Computed values

PET-OMAD-S (machine-learned potential) run on Ge9Si7 in Cm, aluminum-for-germanium substitution (site 8 of 9), sublattice concentration 1/18 finished: substitution energy = 0.33 eV
HSE run on Al2In3As5 in I-4m2, silicon-for-indium substitution (site 2 of 2), sublattice concentration 1/9 finished: substitution energy = 1.67 eV
r2SCAN+D3(BJ)-ATM run on hexagonal tungsten silicide in P6_222, beryllium-for-silicon substitution, sublattice concentration 1/18 finished: substitution energy = -0.45 eV
WC run on Pb2ZrTiO6 in R3m, Sb substituting for Pb (site 2 of 2), 1 in 8 (remark: doubtful: it includes the strain energy of another functional's geometry) finished: substitution energy = 2.15 eV
r2SCAN+SOC run on MoW2HfSi8 in Fmmm, arsenic-for-silicon substitution (next to 1 Mo, 5 Si and 4 W), sublattice concentration 1/16 (remark: doubtful: it includes the strain energy of another functional's geometry) finished: substitution energy = 0.67 eV
GGA-PBEsol run on PdCu2GeSe4 in I-42m, chlorine-for-selenium substitution, sublattice concentration 1/16 finished: substitution energy = -0.39 eV
r2SCAN+rVV10 run on Cu4Ca3Sr in P3m1, nickel-for-copper substitution (site 2 of 4), sublattice concentration 1/16 (remark: doubtful: it includes the strain energy of another functional's geometry) finished: substitution energy = 0.05 eV
r²SCAN run on Al3Y2Si2 in C2/m, hafnium-for-yttrium substitution, sublattice concentration 1/8 finished: substitution energy = 0.67 eV
SG4 run on Al2CS in P-4m2, indium-for-aluminum substitution, sublattice concentration 1/16 finished: substitution energy = 1.57 eV
BEEF-vdW run on ZnCd5S2Se4 in Cm, arsenic-for-selenium substitution (site 3 of 4), sublattice concentration 1/12 (remark: doubtful: it includes the strain energy of another functional's geometry) finished: substitution energy = 2.06 eV
HSE run on CuAu-ordered copper indium disulfide, silver-for-indium substitution, sublattice concentration 1/8 (remark: doubtful: it includes the strain energy of another functional's geometry) finished: substitution energy = 2.90 eV
vdW-DF3-opt1 run on alpha-SnS in Pnma, Br substituting for S, 1 in 16 (remark: doubtful: it includes the strain energy of another functional's geometry) finished: substitution energy = 0.31 eV
r²SCAN run on Pt3Fe in P4/mmm, zinc-for-iron substitution, sublattice concentration 1/8 (remark: doubtful: it includes the strain energy of another functional's geometry) finished: substitution energy = -0.42 eV
GGA-PBEsol run on thortveitite (Sc2Si2O7) in C2/m, Nb substituting for Sc, 1 in 6 finished: substitution energy = 5.03 eV
GGA-PBEsol run on GeSi13 in Cm, P substituting for Si (site 7 of 7), 1 in 65 finished: substitution energy = 0.17 eV
r2SCAN+SOC run on Pb8S3Se3Te2 in Pm, indium-for-lead substitution (site 1 of 8), sublattice concentration 1/16 (remark: doubtful: it includes the strain energy of another functional's geometry) finished: substitution energy = 0.33 eV